{"compound": "BaSrMg2Bi4", "space_group": "I4mm", "system": "substitutional As on the Bi site (site 2 of 3), 1 in 20", "method": "HSE", "remark": "doubtful: it includes the strain energy of another functional's geometry", "substitutional energy [eV]": -0.5}
{"compound": "Ni6AuAg3In2", "space_group": "P3m1", "method": "r²SCAN", "cell parameter a [Å]": 4.935, "c-axis length [Å]": 8.960}
{"compound": "TaNb3Mo", "space_group": "P-1", "system": "Bi substituting for Ta, 1 in 6", "method": "r²SCAN", "substitutional energy [eV]": 0.7}
{"compound": "HfZrMoZn (110)", "space_group": "F-43m", "system": "7.0 Å film", "method": "r²SCAN+SOC", "work function Φ [eV]": 4.3}
{"compound": "Sc3Pd2Zn (110)", "space_group": "P4/mmm", "system": "7.0 Å film", "method": "LDA", "remark": "doubtful", "density of electronic states g(E) within roughly 0.2 eV on either side of the Fermi level [states/eV per atom]": 0.769}
{"compound": "Ga4Al4As7Sb", "space_group": "Cm", "system": "Ge substituting for Al (site 4 of 4), 1 in 8", "method": "LDA", "remark": "doubtful: it includes the strain energy of another functional's geometry", "substitutional energy [eV]": 1.6}
{"compound": "trigonal BaSi2", "system": "substitutional Na on the Ba site, 5.56% Na", "method": "HSE", "density of electronic states g(E) within roughly 0.4 eV on either side of the Fermi level [states/eV per atom]": 0.208}
{"compound": "Ru3Ni (11-20)", "space_group": "P-6m2", "system": "5.3 Å film", "method": "EV93", "work function Φ [eV]": 3.8}